Calculated properties

[r2SCAN] NiAu8In5 [Amm2]: volumetric mass density = 13.91 g/cm3, average nearest-neighbor distance ⟨dNN⟩ = 2.814 Å, lattice constant a = 4.430 Å, lattice constant b = 3.297 Å, cell parameter along the c axis = 36.09 Å, avg. NN distance at the Au site (12 neighbors) = 3.008 Å
[vdW-DF-cx] rubidium ruthenium oxide (Rb4RuO4) [#12]: max. atomic spin moment ms = 1.232 Bohr magnetons
[LDA] FeV2S6 [C2/m] (remark: doubtful): density of states within about 0.2 eV of the Fermi energy = 0.425 states/eV per atom
[PBEsol] lutetium copper silicide (LuCu2Si) [#63]: mean atomic volume = 15.2 Å³ per atom